According to PBE+D3(BJ), YLaGeI$_{2}$ (space group #10) has a mean nearest-neighbour (NN) distance of lanthanum for a coordination number of 6 of 3.134 Å and a mean nearest-neighbour (NN) distance of yttrium for a coordination number of 6 of 3.045 Å.